{"compound": "methylated amorphous SiO2 with 2.8 Si-CH3/nm² and 1.4 OH/nm² (model of SiOCH)", "system": "reaction O-H* + Ru(EtCp)2 → O-Ru(EtCp)* + EtCpH (Ru(EtCp)2 = bis(ethylcyclopentadienyl)ruthenium), 1.45 nm² cell", "method": "r2SCAN+rVV10", "remark": "one patch of a glass that a learned potential made; the slab may have a lower form", "Bader atomic charge of the O atom taking part in the reaction, at the transition state [e]": -1.46, "Bader atomic charge of the H atom taking part in the reaction, at the transition state [e]": 0.43, "Bader atomic charge of the Ru atom taking part in the reaction, at the transition state [e]": 0.79}